At the PBEsol level, the band of the Si-O stretch of OH bonded to Si (mixed with the motion of the slab's own bonds; the higher in wavenumber of 2 such; 4 modes per cell) at the reacting site before the step O-H* + O-MoOCl3* → (O)2MoOCl2* + HCl (earlier: MoOCl4 binds at O-H and loses Cl as HCl) on a-SiO₂ surface at a coverage of 4.1 OH/nm² (1.5 nm² cell) (remark: not checked against measurements; one small patch, and a learned potential made the glass) shows an infrared band strength per cell for out-of-plane polarisation of 450 km/mol.